Within GGA-PBEsol, a (11$\bar{2}$0) slab of CoPd (P$\bar{6}$m2) (5.3 Å film) is found to have an average nearest-neighbour interatomic distance of 2.400 angstrom, a film thickness measured between the outermost atomic centers of 4.111 angstrom and a smallest interatomic separation of 2.299 angstrom.
Within HSEsol, a substitutional carbon impurity at the nitrogen site (CN) (site 3 of 6) in GaAlN$_{2}$ (P3m1) (1 in 24) is found to have a calculated largest energy gap near the Fermi level of 2.935 eV, a calculated E$_{gap}$ (HOMO-LUMO) of 0.000 eV and a largest on-site spin moment of 0.346 μ_B.
MgZnHfSnO$_{6}$ (R3) was studied in GGA-PBEsol, where its formation energy per atom equals -2.5 eV per atom.
A (010) slab of Se$_{2}$SiO$_{6}$ (P2$_{1}$/c) (6.5 Å film) was studied in GGA-PBEsol, where its calculated VBM–CBM gap equals 2.5 eV.
Within r²SCAN+SOC, a (11$\bar{2}$0) slab of TiHfCN (R3m) (9.4 Å film) is found to have a WF of 3.2 eV.
CrTiHfN$_{3}$ (I4mm) was studied in DFT-LDA (remark: doubtful: it includes the strain energy of another functional's geometry), where its formation energy per atom equals -1.9 eV per atom.
Within GGA-PBE, neutral interstitial oxygen (O$_\text{i}$) in GeSi$_{7}$ (P$\bar{4}$m2) (under -3% of biaxial strain in the (001) plane, 32-atom cell, Si-rich) (remark: doubtful) is found to have a formation energy of -2.3 eV.
Within GGA-PBEsol, a neutral N vacancy in ZnGeN2 (R-3m) (28-atom cell, from the pure elements) is found to have a formation energy of 2.1 eV.
Within r²SCAN+D3(BJ), a (11$\bar{2}$0) slab of BaCu$_{2}$Ga (R$\bar{3}$m) (8.7 Å film) is found to have an average DOS within approximately ±0.2 eV of the Fermi level of 0.631 states/eV per atom.
Within r²SCAN, Sc substituting for Ti (site 1 of 3) in WTi3Si4 (Pmm2) (1 in 12) is found to have an average DOS within approximately ±0.4 eV of the Fermi level of 0.520 states/eV per atom.
Within GGA-PBEsol, Ga$_{4}$PAs$_{2}$Sb (R3m) is found to have a cell parameter a of 4.047 angstrom and a unit-cell edge length c of 39.67 angstrom.
AgAlCl$_{4}$ (C2/m) was studied in PBE+D3(BJ), where its calculated VBM–CBM gap equals 2.9 eV.